## inverse spinel Mg$_2$TiO$_4$ (Imma)
rigid-ion Morse (force field) results
volume: 11.0 Å³ per atom

## In2Al2N3As (C2)
r2SCAN meta-GGA results
volume: 15.2 Å³ per atom

## In3NAs2 (P3m1)
DFT (PBEsol) results
volume: 23.5 Å³ per atom

## orthorhombic Ti$_2$BiSb$_3$ (Fmm2)
DFT-LDA results
volume: 21.2 Å³ per atom

## tetragonal YTa$_2$Rh$_3$ (P4/mmm)
r2SCAN meta-GGA results
volume: 17.6 Å³ per atom

## InGaAl2P4 (P-42m)
PET-OMat-S+D3(BJ) (machine-learned potential) results
volume: 21.4 Å³ per atom

## cubic KRbNaInF$_6$ (F-43m)
r2SCAN+D3(BJ) results
volume: 15.5 Å³ per atom

## triclinic Ba$_2$CuAgO$_8$ (P1)
LC-ωPBE results
volume: 14.9 Å³ per atom